We ran WC on a (100)-oriented surface of NiCo2Si6 (space group I4/mmm) (slab thickness = 7.5 Å) and found that its work function is 4.97 eV.

When a neutral Sc monovacancy (site 4 of 5) in AlInSc5N7 (space group Cm) (28-atom supercell, elemental reference states) is calculated with MACE-MPA-0 (machine-learned potential), the formation energy is 7.35 eV.

We ran PBEsol on a neutral Ge monovacancy (site 2 of 2) in SiGe2N4 (space group P2_1/m) (28-atom supercell) and found that its mean outward shift of the defect site's first shell of neighbours is 0.050 Å and its largest shift of a host atom is 0.182 Å.

When a Zn atom occupying a Cu lattice site in Al5CuTaW (space group P4/mmm) (1 in every 4 substituted) is calculated with PBE, the substitution energy is -0.54 eV.

We ran HSE06@PBE on a thin (0001)-oriented layer of Rh2S3 (~8 Å thick, outermost Rh replaced by In) and found that its ionization energy is 6.06 eV.

When Bi substituting for Sn (site 1 of 2) in Sn2Si4CGe5 (space group P1) (1 in 4) is calculated with PBE, the substitution energy is 0.89 eV.

When a neutral O monovacancy (next to 2 Hf) in ZrHfO4 (space group P-4m2) (24-atom supercell) is calculated with PBE, the theoretical widest gap near the Fermi level is 2.798 eV and the theoretical gap between filled and empty levels is 1.212 eV.

We ran PBEsol on KRbCrF6 (space group F-43m) and found that its density is 3.342 g/cm³, its mean distance to the nearest neighbour is 2.079 Å and its lattice constant a is 8.328 Å.